[PBE0-D3(BJ)/SMD//B3LYP-D4] the aqueous cleavage of the Si-Si bond of Si(SiH3)2(OH)-SiH3 (a cluster model of silicon) by HO2⁻ (keeping its O-O bond), 3 further explicit waters, etchant at 1 mol/L, associative path (remark: this method missed its lab check): Gibbs energy barrier at 25 °C (largest rise from the reactants or any minimum reached first) = 61.8 kJ/mol, log10 of the Eyring rate per bond in s⁻¹ (25 °C, 1 mol/L of etchant) = 2.0
[ωB97M-V/SMD//B3LYP-D4] NH2O⁻ attack on a Si(OSiH3)(OH)2-OSiH3 cluster representing SiO2 with Si–O bond rupture in aqueous medium, 3 extra explicit H2O, [etchant] = 1 M, associative pathway (remark: this method missed its lab check): Gibbs energy barrier at 25 °C (largest rise from the reactants or any minimum reached first) = 58.1 kJ/mol, log10 of the Eyring rate per bond in s⁻¹ (25 °C, 1 mol/L of etchant) = 2.6, log10 of the second-order Eyring rate constant per bond in L mol⁻¹ s⁻¹ (25 °C, dilute limit) = 7.7
[ωB97M-V/SMD//B3LYP-D4] F⁻-induced rupture of the Si–Si bond in the model SiGeSn cluster Si(SiH3)(SnH3)(OH)-SiH3 in water, 1 M etchant, 3 more waters treated explicitly, associative channel, distinct from the lowest-lying path found (remark: this method missed its lab check): Gibbs energy barrier at 25 °C (largest rise from the reactants or any minimum reached first) = 71.4 kJ/mol
[DLPNO-CCSD(T)/CBS//B3LYP-D4 plus ωB97M-V/SMD solvation] aqueous-phase reaction of H2O with Si(OH)3-SiH2OH (Si cluster model) that breaks the Si-Si bond, 3 additional explicit water molecules, pure water, associative mechanism (remark: this method missed its lab check): Gibbs energy barrier at 25 °C (largest rise from the reactants or any minimum reached first) = 122.1 kJ/mol, log10 of the Eyring rate per bond in s⁻¹ (25 °C, in pure water) = -8.6